{"formula": "Cu solute at the Σ3 (112)[1-10] STGB in fcc Rh", "case": "one solute atom per 0.71 nm²", "xc": "r2SCAN meta-GGA", "remark": "not checked against measurements", "free surface segregation energy E_seg (bulk Rh substitutional reference, as-cleaved solute site, exothermic negative) [eV]": -0.36}
{"formula": "W segregant at the Ti-terminated Rh(111)/TiN(111) coincidence interface", "case": "one solute atom per 1.00 nm², matched at 16:13 surface cells, rotated by 13.9°, TiN strained by -0.4% and -0.4%", "xc": "r2SCAN meta-GGA", "remark": "not checked against measurements; an idealized interface, with no sites tried inside the TiN; the conductor would break within itself first", "surface segregation energy, substitutional solute in bulk Rh to the TiN fracture surface, negative if bound [eV]": 4.02}